{"compound": "Hf0.5Zr0.5O2 (polar orthorhombic Pca2₁) doped with Sr on 3.12% of the cation sublattice and charge-balanced by vacancies on 1.56% of O sites", "system": "ε_xx = ε_yy = 0% referred to the polar phase's (111) plane, this phase's own lowest-energy orientation, one SQS realization, Zr16Hf15SrO63", "method": "r2SCAN+rVV10", "remark": "not checked against measurements", "ΔE relative to the polar Pca2_1 film [meV per formula unit]": 0.0}
{"compound": "AlN(0001), with three F for every four top Al atoms", "system": "surface Al atom (bonded to F and 3 N; 1.7 Å below the adsorbate-free surface's top heavy atom; one of 3 alike) beside intact adsorbed pyridine, coverage 1.00 per nm²", "method": "PBEsol ΔSCF on r2SCAN+rVV10 geometries", "remark": "its lab check passed, but had no case like this; the slab has an unscreened polarization field; the slab's own field lowers the top's lines by roughly 0.55 eV against the substrate's; a bond of the surface opens", "Al 2p3/2 relative binding energy (substrate line set to zero) [eV]": -0.30}
{"compound": "breaking of the Y-O bond by aqueous F⁻ in yttrium silicate modeled as the cluster Y(OH)2(H2O)-OSi(OH)3", "system": "3 addl. explicit H2O, 1 M etchant, alt. path (not lowest found), ligand association at the metal first", "method": "ωB97M-V/SMD//B3LYP-D4", "remark": "this method missed its lab check; the vibrations don't confirm a saddle; the metal has fewer neighbors than in many solids, so may react far more easily than its film; the metal may hold too few waters; ωB97M-V's barriers on metals are below measured ones; forms with a further bridge, which can be much lower, were left out", "Gibbs free energy barrier at 25 °C (largest rise from the reactants or any preceding minimum) [kJ mol⁻¹]": 37.2}
{"compound": "bare (101)-oriented anatase TiO2 substrate", "system": "ordered monolayer of the thiol C6H5F9S (R-SH → RS* + H*, R = 1H,1H,2H,2H-perfluorohexyl, H* on a surface anion), molecules packed at 2.07 per nm², 2 to a cell", "method": "rev-vdW-DF2", "remark": "this kind of calculation missed its lab check; protons moved, so the layer isn't quite the equation's product", "d_SAM (top uncoated-surface atom to top adsorbate atom, excl. H) [Å]": 6.2}
{"compound": "tetragonal zirconia", "system": "substitutional Er on the Zr site (ErZr)", "method": "DD-RSH-CAM", "remark": "this method missed its lab check", "highest stable charge state [e]": 1, "minimum stable charge q_min [e]": -1}
{"compound": "cubic boron nitride", "space_group": "F4̄3m", "system": "Cu substituting for B, charge -1, spin 1/2, about Cs symmetry, nucleus: Cu with 4 N at 1.81 to 1.82 Å, part of the defect and with the most spin", "method": "r2SCAN on HSE06 geometries", "remark": "transition-metal guests' couplings missed their lab check; the orbital term is left out, and may be large", "axial hyperfine parameter b of copper-63 (A∥ = a_iso + 2b) [MHz]": -129}
{"compound": "decomposition of adsorbed CHCCHCC to adsorbed CHCCHC and adsorbed atomic carbon on the Ir(100) surface", "method": "harmonic transition-state theory on r2SCAN+rVV10//rev-vdW-DF2", "remark": "the same calculation in rev-vdW-DF2 missed its lab check on barriers", "log10(k_f/s⁻¹) at 200 °C": 0.0, "log10(k_f/s⁻¹) at 300 °C": 2.3, "log10(k_f/s⁻¹) at 400 °C": 3.9, "log10 of the reverse reaction rate per site in s⁻¹ at unit coverages and 300 °C": -4.1}
{"compound": "Pd_i in amorphous Si3N4", "system": "in charge state 0, mean value across supercells", "method": "r2SCAN meta-GGA", "remark": "a learned potential made the glass", "Bader charge of Pd at the migration saddle point [e]": -0.19, "net spin moment at the migration saddle point [μB]": 0.0, "distance from Pd to its nearest atom at the transition state of migration [Å]": 2.13, "strain energy of the amorphous host at the migration saddle point [eV]": 1.85}
{"compound": "gallium nitride", "system": "pair made of substitutional In on the Ga site and substitutional Li on the Ga site (InGa–LiGa), charge 0, spin 1, about C1 symmetry, nucleus: Ga with 4 N at 1.91 to 1.96 Å, 1.96 Å from the atom with the most spin", "method": "HSE06 hybrid DFT", "remark": "the isotropic part lacks core polarization", "principal value of A(⁶⁹Ga) closest to zero [MHz]": -45.1, "⁶⁹Ga A-tensor eigenvalue of intermediate magnitude [MHz]": -48.0, "largest-magnitude principal value of the ⁶⁹Ga hyperfine tensor [MHz]": -49.1}
{"compound": "initially bare rutile SnO2(110), after replacing 7.0 O per nm² by S", "system": "periodic surface cell, 1.29 nm² in area", "method": "HSE06//r2SCAN+rVV10", "remark": "sensitive to the slab's thickness", "ΔE_vac vs. the unmodified surface (referenced to the potential deep in the slab) [eV]": -0.61}
{"compound": "CH3CHI* on F-precovered Rh(111), 9.9 F nm⁻²", "system": "slab area 1.01 × 10⁻¹⁴ cm² per cell", "method": "rev-vdW-DF2", "remark": "this method missed its lab check on clean surfaces; an adsorbed state may be short-lived", "formation energy E_f with respect to gaseous CH4, HI and H2 [eV]": 0.15}
{"compound": "Ta3N5 with an amorphous structure", "system": "one He atom, at one cell's bottleneck, in a ring of 4 Ta and 4 N atoms, centred 1.84 Å from the nearest atom of the undisturbed glass, closest contact He to N 2.04 Å, at the transition state", "method": "r2SCAN+rVV10", "remark": "a learned potential made the glass; bonds of the glass change", "Bader effective charge of helium [e]": -0.07, "greatest distance moved by any atom of the glass [Å]": 0.63, "strain energy of the glass network [eV]": 0.29}
{"compound": "amorphous In-Ga oxide (In:Ga = 3:1)", "system": "O atom (neighbours Ga at 1.92 Å (which has 6 O), In at 2.13 Å (6 O), In at 2.20 Å (6 O), In at 2.23 Å (5 O)), defect-free, quenched sample 6, 1 eV broadening, energy scale calibrated to ZnO's measured peak", "method": "r2SCAN with half a core hole", "remark": "such values missed their lab check; a learned potential made the glass", "O K-edge onset energy (σ = 0.25 Mb) [eV]": 531.75, "center of mass of the O K-edge XAS spectrum between 528 and 548 eV [eV]": 539.31, "O K-edge NEXAFS peak position (1st of 4) [eV]": 533.3, "O K-edge XAS peak position (peak 2 of 4) [eV]": 535.2, "oxygen K-edge NEXAFS peak position (3rd peak out of 4) [eV]": 537.4, "O K-edge XAS peak position (4th of 4 peaks) [eV]": 540.9}
{"compound": "atomic N adsorbed on bare Ge(111), with adatoms and rest atoms (2×2)", "system": "adsorbate surface density 0.60 × 10¹⁸ m⁻²", "method": "r2SCAN+rVV10", "remark": "a bond of the surface opens", "E_def(surface) [eV]": 2.37, "interaction energy of the deformed adsorbate and surface [eV]": -6.01, "nonlocal correlation contribution to the adsorption energy (dispersion) [eV]": -0.02, "ZPE change on adsorption [eV]": 0.09, "highest-frequency harmonic mode of the adsorbate [cm⁻¹]": 983}
{"compound": "Zr(C2H5)Br3* → Zr(C2H4)Br3* + H* step on Al-terminated D0₂₃-ZrAl3(110)", "method": "r2SCAN+rVV10//rev-vdW-DF2", "remark": "the same calculation in rev-vdW-DF2 missed its lab check; the barrier may be too low, as DFT didn't follow the whole path", "forward activation barrier from the adsorbed reactant [eV]": 0.72}
{"compound": "amorphous gallium-zinc oxide (2:1 Ga:Zn)", "system": "Ga atom (bonded to 4 O; 3.25 Å from the defect) at an O vacancy with two H 3.4 and 5.8 Å away (charge +2; as one H on metal and a hydroxyl; the missing O was bonded to 2 Ga and 1 Zn; the metals nearest to the vacant site are Ga at 1.7 Å, Ga at 2.0 Å, Zn at 2.2 Å, Ga at 3.3 Å and Zn at 3.4 Å)", "method": "r2SCAN meta-GGA", "remark": "not checked against measurements; a learned potential made the glass; includes a lasting rearrangement of the glass; without the cell's charged background, about 0.2 eV higher per unit of positive charge; with the core hole its sign may differ", "initial-state Ga 1s core-level binding energy shift relative to the Ga average in the defect-free film [eV]": 0.09, "initial-state contribution to the Ga 1s binding energy shift, referenced to the same atom with no defect present [eV]": 0.19}